Computed values

InPt2 in P63/mmc, under 20 GPa by PBEsol → D(E) averaged from about 0.2 eV below to about 0.2 eV above EF 0.281 states/eV per atom
Ge in Ia-3 by r²SCAN → D(E) averaged from about 0.2 eV below to about 0.2 eV above EF 0.151 states/eV per atom